- orthorhombic Ca3 Ga3 Ni2 (Cmcm), (001) surface, sites: 1: RPA, on RPBE's structures RPA adsorption energy of CO -1.40 eV
- Hf3SiC2 (P63/mmc), (0001) surface: the study of adsorption in HSE06 (starting from r2SCAN's structures) CO adsorption energy (HSE06) -3.017 eV
- orthorhombic Ge1 Ir1 (Pnma): DFT-PBEsol crystal density 14.26 g/cm^3, energy relative to the most stable decomposition products -5 meV/atom, density of states at the Fermi energy 0.56 per eV per atom
- SrMg4Ga2 (Cmmm): DFT-r2SCAN crystal density 3.24 g/cm^3, energy relative to the most stable decomposition products 7 meV/atom, cohesive energy (E_coh) 2.32 eV atom⁻¹, density of states at the Fermi energy 0.40 per eV per atom